Simulation summary

gaseous Se(vinyl)2, name: divinylselenium
functional: G0W0@ωB97X-D3(BJ)//ωB97X-D3(BJ)
remark: not checked against measurements
binding energy of occupied level 11 (counted from the highest, with levels of like energy grouped): 21.9 eV
binding energy of occupied level 12 (counted from the highest, with levels of like energy grouped): 24.5 eV
binding energy of occupied level 13 (counted from the highest, with levels of like energy grouped): 25.3 eV